{"formula": "SiH2I adsorbed on Si-terminated tetragonal WSi2(112) precovered with 5.6 I per nm²", "case": "1.24 nm² cell", "xc": "rev-vdW-DF2", "remark": "the surface itself rearranges; the layer rearranges into a higher form than its reference, and a lower one may exist; an adsorbed state may be short-lived; the layer has a lower arrangement that the search missed; may include a further rebuilding of the surface", "shortest adsorbate-surface Si-Si bond length [Å]": 2.40, "adsorbate Si–H bond length [Å]": 1.49, "adsorbate Si–I bond length [Å]": 2.48}
{"formula": "SiH3SiH2 adsorbed on Si-terminated IrSi(011) (b < a < c) precovered with 7.6 Si nm⁻²", "case": "lateral cell area: 1.57 nm²", "xc": "rev-vdW-DF2", "shortest adsorbate-surface Si-Si bond length [Å]": 2.35, "longest Si–H bond in the adsorbed species [Å]": 1.50, "length of the Si–Si bond in the adsorbed state [Å]": 2.36}